Simulation summary

crystal; symmetry; system; method; result
Ir2 O8 Ru1 Ti1; Pmmm, orthorhombic; (001)-plane biaxial strain: +2%; PBE; "maximum first-shell Ru–neighbour separation r_max 2.008 angstrom; ε_⊥ (normal to the (001) plane) -0.975 %"
Ir5 Ru1; C2/m, monoclinic; [001] axis strained uniaxially by -3.6%; r2SCAN; "maximum first-shell Ru–neighbour separation r_max 2.750 angstrom; strain averaged over the two transverse directions 0.876 %"